DFT results

DFT (r2SCAN) predicts that a Cd_Au center (11-fold site) in hexagonal Sn2Zn3Au2 (P6_3/mmc, No. 194) (site fraction 1/12) (remark: doubtful) has a substitution energy of 1.18 eV.